Computed values

RbClF (I4/mmm) by MS-PBEl → calculated band gap 3.6 eV